Calculated properties

With PET-OMat-S (machine-learned potential), we obtain for Nb1 O4 Ti1 [P-4m2] (pressure: 2.5 GPa) a mean atomic volume of 10.4 Å³/atom.
With LAK, we obtain for a sheet of gallium telluride (using the GaSe cell parameters) an EA of 3.47 eV.
With LDA, we obtain for titanium dioxide [P42/nmc] (using the ZrO2 cell parameters) a theoretical smallest direct gap of 2.026 eV. As measured, unstrained TiO2 (anatase, I41/amd) has a smallest direct gap of 3.5 eV.
Calculations on Ga1 In3 S2 Se2 [R3m] (-1% isotropic strain within the (0001) plane) with LDA yield a direction-averaged hole mass mh (harmonic mean) of 0.205 mₑ.
Calculations on InAlN2 [Cm] (-3% uniaxial strain along [100]) with MACE-MPA-0+D3(BJ) (machine-learned potential) yield a mean atomic volume of 12.6 Å³/atom.
With PET-MAD-S 1.6 (machine-learned potential), we obtain for Ga3 In1 N4 [Pm-3m] a Hill-averaged shear modulus GH of 133.6 GPa, a Hill-averaged Young's modulus of 336.8 GPa, a C11 of 344.1 GPa, a C12 of 180.2 GPa and a C44 of 185.3 GPa.
With r²SCAN, we obtain for Co3 Nb2 Ru3 [P-4m2] a DOS near EF (about ±0.2 eV) of 0.988 states/eV per atom.
With PBEsol, we obtain for tungsten trioxide [P-421m] an energy relative to the P4/ncc phase of -1.84 meV per atom.
Calculations on Cd2 N2 Zn1 [I4/mmm] with MACE-MPA-0 (machine-learned potential) yield a softest optical mode frequency at q = 0 (negative if unstable) of 48.34 1/cm.
Calculations on Ge2 N4 Si1 [Pm] (+3% (001) biaxial strain, out-of-plane dimension fixed) with PBEsol yield a mean in-plane stress (negative in compression) of 12.90 GPa.
With PBEsol, we obtain for bismuth oxybromide [Pnma] (+1.5% isotropic strain within the (001) plane) a conduction-band effective mass of 0.60 mₑ.
With HSE06, we obtain for Ge1 Si3 [R3m] (+3% isotropic strain within the (0001) plane) a theoretical band-gap energy of 1.00 eV.
Calculations on Ge3 Ni2 Pt2 Si1 [Pm] with RPBE yield a DOS near EF (about ±0.2 eV) of 0.360 states/eV per atom.
With r2SCAN+rVV10, we obtain for Pt1 S6 Sn1 W1 [P3m1] a DOS near EF (about ±0.2 eV) of 0.159 states/eV per atom.
With LDA, we obtain for Ga1 Se1 Te1 Tl1 [R3m] an E_form of -0.19 eV atom⁻¹.
Calculations on Nb1 O10 Ta3 [Amm2] (pressure: 4.5 GPa) with PBEsol yield a d_max from Nb to its first coordination shell of 1.976 Å and a volume strain εV of -5.439 %.